Simulation summary

compound; case; method; remark; nuclear quadrupole coupling constant C_Q of ⁷¹Ga [MHz]
low-density amorphous structure of InGaZnO₄ at 5.53 grams per cubic centimetre; "Ga atom (bonded to 4 O; 2.79 Å from the defect) at an O vacancy holding one H (charge -1; as H on metal; the missing O was bonded to 1 In, 1 Ga and 1 Zn; nearest metals Ga at 1.8 Å, Zn at 1.9 Å, In at 2.6 Å, Ga at 2.8 Å and Ga at 3.4 Å)"; HSE06 on r2SCAN geometries; "such values missed their lab check; a learned potential made the glass; metals trap two of the electrons, and in HSE06 such forms are almost never as stable as charge +1"; -16.8